PET-OMat-S (machine-learned potential) predicts that CoPdNi6Ge4Si4 (space group Cm) has a bulk modulus B0 of 149 GPa.
rigid-ion Morse (force field) predicts that the MgZn₃O₄ (010) surface (space group #38) (11.7 Å film) (remark: doubtful: the cell's symmetry or starting geometry may have kept it from a lower structure) has an E_surf of 2.84 J m⁻².
DFT-PBE predicts that the (100) surface of TiNiSi2 (space group Pmn21) (7.6 Å film) has a near-Fermi-level density of states (DOS, window half-width ≈ 0.2 eV) of 0.447 states/eV per atom.
PET-OMat-S (machine-learned potential) gives the Si₃C (11-20) surface (space group #160) (4.9 Å film) an E_surf of 1.08 J m⁻².
DFT (LDA) predicts that MnCoNi₂ (space group #47) (remark: not the ground state) has a net spin moment of 1.39 μB per atom.
DFT-PBEsol predicts that the Hf₂ZrCN₂ (110) surface (space group #107) (9.1 Å film) has an E_surf of 1.72 J m⁻².
DFT-PBE gives Cd₆S₃Se₂Te (space group #156) a cell parameter a of 4.337 Å and a c-axis lattice parameter of 21.30 Å.
rev-vdW-DF2 predicts that vanadium at the Zr position in TiZrS₃Se (space group #156) (1 in 4) has a theoretical HOMO-LUMO energy gap ΔEHL of 0.000 eV.